Calculated properties

At the TASK on r²SCAN geometries level, AlSb:Mg (F-43m, N_Mg = 5.4×10²⁰ cm⁻³, 3.12% of Al sites) (ordered neutral dopants, r2SCAN+rVV10 lattice parameters of the pristine host, spin-orbit coupling neglected) (remark: not checked against measurements) shows a depth of the Fermi level below the VBM of 0.166 eV and a conduction band minimum relative to the Fermi level of 2.227 eV.
According to RPBE ΔSCF on r²SCAN+rVV10 geometries, a C atom (in C14H17Ru; bonded to C and Ru, and to 3 Ir of the surface) of reacted Ru(EtCp)2 (split into C14H17Ru (on Ir) and H (on Ir)) on uncovered (111) face of iridium (surface coverage 0.98 nm⁻²) (remark: not checked against measurements; other products may be lower) has a core-level C 1s binding-energy shift (relative to C bonded to H, 2 C and Ru in gaseous Ru(EtCp)2, the higher in binding energy of 2 such, after adding the adsorbate-free surface's work function) of -0.21 eV.
At the DFT-HSE06 level, Al-site Be in ordered AlSb0.125As0.875 (F-43m, cubic) (ordered alloy, 16e Wyckoff site, mixed As3Sb1 coordination shell, average bond length 2.49 Å) (remark: may be too deep; not checked against measurements) shows an acceptor ionization energy (0/-1) of 0.24 eV and a (0/-1) thermodynamic transition level below the conduction band edge of 1.42 eV.
According to HSE06 on r²SCAN+rVV10 geometries, wurtzite AlN with Sr on 25% of the cation sites and Hf on 25% of the cation sites (stress-free, one quasi-random Al24Sr12Hf12N48 cell, lowest unconstrained path found for polarization reversal in 48 formula units) has a calculated bandgap energy (at the transition state) of 2.4 eV.